DFT results

When hexagonal zinc sulfide is calculated with r2SCAN, the mass density is 4.13 g/cm^3, the energy relative to competing phases is -597 meV atom⁻¹ and the cohesive energy is 3.19 eV atom⁻¹. When ZnS (P63mc) is measured, the density is 4.09 g/cm³ (wurtzite 2H, X-ray density). When ZnS (zinc blende, F-43m) is measured, the cohesive energy is 609 kJ/mol.
We ran r2SCAN on LuYRh2 [Amm2] and found that its mass density is 9.60 g/cm^3, its energy relative to competing phases is 115 meV atom⁻¹, its cohesive energy is 5.66 eV atom⁻¹ and its DOS at E$_F$ is 0.18 per eV per atom.
We ran r2SCAN+U on NiAlF$_6$ [R-3] and found that its mass density is 3.80 g/cm^3 and its energy relative to competing phases is 41 meV atom⁻¹.
We ran r2SCAN+rVV10 on CdInGaS$_4$ [R3m] and found that its mass density is 4.38 g/cm^3, its energy relative to competing phases is 87 meV atom⁻¹ and its cohesive energy is 3.50 eV atom⁻¹. Measurements on CdInGaS4 (trigonal) find a density of 4.455 g/cm³ (calculated from X-ray cell).
We ran r2SCAN+rVV10 on CsCaI3 [Cmcm] and found that its mass density is 4.28 g/cm^3, its energy relative to competing phases is 7 meV atom⁻¹ and its cohesive energy is 3.32 eV atom⁻¹. In the lab, CsCaI3 (Pnma) shows a density of 4.1 g/cm³ (single crystal).
When Lu5YCu4 [P4/m] is calculated with r2SCAN, the mass density is 9.28 g/cm^3, the energy relative to competing phases is 68 meV atom⁻¹, the cohesive energy is 4.29 eV atom⁻¹ and the DOS at E$_F$ is 1.18 per eV per atom.
We ran r2SCAN on rubidium hydroxide [P4/nmm] and found that its mass density is 3.60 g/cm^3, its energy relative to competing phases is 40 meV atom⁻¹ and its cohesive energy is 3.34 eV atom⁻¹. Measurements on RbOH (P21/m) find a density of 3.2 g/cm³ (298 K).
We ran r2SCAN on Li2PtSi [P63/mmc] and found that its mass density is 6.32 g/cm^3, its energy relative to competing phases is 92 meV atom⁻¹, its cohesive energy is 3.99 eV atom⁻¹ and its DOS at E$_F$ is 0.40 per eV per atom.